DFT results

r2SCAN+rVV10 predicts that a Pca2_1 ZrO2 (100) slab in vacuum (4 cation layers) (P ∥ c, 2 H2O(ads) per face, 26 Å² cell) (remark: not checked against measurements) has an energy relative to the bulk monoclinic (P21/c) phase and free H2O at 0 K of -2.0 meV per cation and an energy of the crystal that it was cut from relative to the bulk monoclinic (P21/c) phase of 34.8 meV per cation.

HSE06 on r2SCAN+rVV10 geometries predicts that a free-standing (010) film of 6 cation layers cut from polar orthorhombic (Pca21) Hf0.5Zr0.5O2 (polar axis c, Hf and Zr in alternate planes, with 3 H2O taken up on each face per 27 Å² cell) (remark: not checked against measurements) has an energy relative to the bulk monoclinic (P21/c) phase and free H2O at 0 K of -9.3 meV per cation and an energy of the crystal that it was cut from relative to the bulk monoclinic (P21/c) phase of 66.5 meV per cation.

HSE06 on r2SCAN+rVV10 geometries gives a T-phase (P42/nmc) HfO2 (001) film with 8 layers of metal ions and vacuum on both sides (top and bottom surfaces each with 2 H2O added per 25 Å², Miller indices of the 3.6 × 3.6 × 5.2 Å cell) (remark: not checked against measurements; it may have no barrier to the lower form; only metastable) an energy relative to the bulk monoclinic (P21/c) phase and free H2O at 0 K of 210.7 meV per cation.